At the r2SCAN meta-GGA level, tetragonal Mn₂RhAu₂ in No. 139 shows a shear modulus of 48 GPa and a Young's modulus of 131 GPa.